DFT results

Crystal & Symmetry & Method & Remark & net magnetization [μ_B/atom] \\
\hline
Fe$_2$PtPdNi$_2$ & P4/mmm, tetragonal & HISS & doubtful: the cells may be in different spin or electronic states, so their differences needn't come from the stated change & 1.50 \\
Fe$_2$CoNiGe$_8$ & Immm, orthorhombic & DFT-PBEsol & - & 0.10 \\